gaseous IrClBr⁻ (triplet, anion of: bromochloroiridium) was studied in ωB97X-D3(BJ), where its harmonic wavenumber (mode 1 of 4 in ascending order) equals 78 cm-1, its harmonic wavenumber (mode 2 of 4 in ascending order) equals 78 cm-1, its harmonic wavenumber (mode 3 of 4 in ascending order) equals 231 cm-1 and its harmonic wavenumber (mode 4 of 4 in ascending order) equals 335 cm-1.